{"compound": "Sr3Au2Al9", "space_group": "Immm, no. 71", "method": "DFT (r2SCAN)", "mean Bader basin volume (Sr) [Å³]": 18.6, "mean Bader basin volume (Au) [Å³]": 33.3, "mean Bader basin volume (Al) [Å³]": 19.7}
{"compound": "Ca2In3Si2", "space_group": "C2/m", "method": "DFT (r2SCAN)", "mean Bader basin volume (Ca) [Å³]": 14.5, "mean Bader basin volume (In) [Å³]": 27.6, "mean Bader basin volume (Si) [Å³]": 27.1}
{"compound": "Zr4Bi2AsP", "space_group": "P-3m1, no. 164", "method": "DFT (r2SCAN)", "mean Bader basin volume (Zr) [Å³]": 15.4, "mean Bader basin volume (Bi) [Å³]": 33.9, "mean Bader basin volume (As) [Å³]": 26.4, "mean Bader basin volume (P) [Å³]": 24.7}
{"compound": "HfTaRu2", "space_group": "Fm-3m, no. 225", "method": "DFT (r2SCAN)", "mean Bader basin volume (Hf) [Å³]": 12.3, "mean Bader basin volume (Ta) [Å³]": 14.3, "mean Bader basin volume (Ru) [Å³]": 19.2}
{"compound": "TlRu(SO4)2", "space_group": "C2/m", "method": "DFT (r2SCAN)", "mean Bader basin volume (Tl) [Å³]": 30.6, "mean Bader basin volume (Ru) [Å³]": 11.9, "mean Bader basin volume (S) [Å³]": 3.7, "mean Bader basin volume (O) [Å³]": 14.7}
{"compound": "VCo5Pt6", "space_group": "Immm, no. 71", "method": "DFT (r2SCAN)", "mean Bader basin volume (V) [Å³]": 8.9, "mean Bader basin volume (Co) [Å³]": 10.2, "mean Bader basin volume (Pt) [Å³]": 17.0}
{"compound": "La3BiO2", "space_group": "I4/mmm, no. 139", "method": "DFT (r2SCAN)", "mean Bader basin volume (La) [Å³]": 23.1, "mean Bader basin volume (Bi) [Å³]": 47.4, "mean Bader basin volume (O) [Å³]": 13.5}
{"compound": "Cu5Au2Ge", "space_group": "I4/mmm", "method": "DFT (r2SCAN)", "mean Bader basin volume (Cu) [Å³]": 11.3, "mean Bader basin volume (Au) [Å³]": 18.2, "mean Bader basin volume (Ge) [Å³]": 14.8}
{"compound": "Mg2Ti3VS8", "space_group": "Cm, no. 8", "method": "DFT (r2SCAN)", "mean Bader basin volume (Mg) [Å³]": 6.3, "mean Bader basin volume (Ti) [Å³]": 9.6, "mean Bader basin volume (V) [Å³]": 10.7, "mean Bader basin volume (S) [Å³]": 27.8}
{"compound": "La3Y13O24", "space_group": "C2, no. 5", "method": "DFT (r2SCAN)", "mean Bader basin volume (La) [Å³]": 19.3, "mean Bader basin volume (Y) [Å³]": 13.1, "mean Bader basin volume (O) [Å³]": 16.4}
{"compound": "FePd4Zn3", "space_group": "P4/mmm, no. 123", "method": "DFT (r2SCAN)", "mean Bader basin volume (Fe) [Å³]": 11.2, "mean Bader basin volume (Pd) [Å³]": 16.6, "mean Bader basin volume (Zn) [Å³]": 11.2}
{"compound": "YAuSe2", "space_group": "P-42_1m, no. 113", "method": "DFT (r2SCAN)", "mean Bader basin volume (Y) [Å³]": 14.9, "mean Bader basin volume (Au) [Å³]": 25.0, "mean Bader basin volume (Se) [Å³]": 28.3}